Calculated properties

Within r2SCAN meta-GGA, Σ3 (111)[1-10] symmetric tilt grain-boundary diffusion of the substitutional Pd–vacancy pair, vacancy on Ni sites, in CsCl-type NiAl (remark: not checked against measurements) is found to have a segregation energy from the same defect in bulk NiAl (negative if bound) of -0.43 eV.